With r2SCAN, we obtain for Hf5CuAs3 (space group P63/mcm) a bulk modulus B0 of 148 GPa. With r2SCAN, we obtain for Mg2Sc3ZrON5 (space group Pm, monoclinic) a bulk modulus B0 of 192 GPa.